DFT results

PET-OMat-S (machine-learned potential) run on MoHf3C2Si2 (space group P3m1), neutral C vacancy defect (v_C) (next to 6 Hf), relative to the pure elements, supercell of 32 atoms finished: defect formation energy = 3.06 eV
vdW-DF run on Ti3CrAl2C2 (space group P3m1), neutral Ti vacancy (site 1 of 3), 32-atom cell, from the pure elements (remark: doubtful: it includes the strain energy of another functional's geometry) finished: defect formation energy = 3.96 eV
PBEsol run on Ti-Ni compound Ti2Ni (space group I4/mcm), neutral interstitial N atom (N_i), 24-atom supercell, Ni-rich conditions (remark: doubtful: a label or description may not fit the structure that was computed) finished: defect formation energy = -2.49 eV
MACE-MPA-0 (machine-learned potential) run on cadmium zinc telluride Cd2ZnTe3 (space group Pm), neutral Te vacancy defect (v_Te) (site 4 of 6), relative to the pure elements, supercell of 24 atoms finished: defect formation energy = 2.54 eV